Calculated properties

KTl3Mo2O8 (space group P-3m1) / r²SCAN / average volume per atom 19.3 A^3/atom
TlVO2(SO4)·3H2O (space group P21, monoclinic) / r²SCAN / bulk elastic modulus 37 GPa
V2Y5O12 (space group C2/m, monoclinic) / r2SCAN+U shifted to the HSE06 gap / refractive index n (λ → ∞) 2.25 / ε_inf 5.06 / optical constant n at 589 nm 1.52 / optical anisotropy Δn in the long-wavelength limit 0.342 / refractive-index anisotropy at 589 nm 2.385 / photon energy at which the direct absorption coefficient reaches 1 μm⁻¹ 1.91 eV
Ag2CeCs2Se4 (space group C2/m, monoclinic) / r2SCAN+rVV10 / b-axis hole mass mh,b 0.50 m₀ / hole effective mass along [100] 5.4 m₀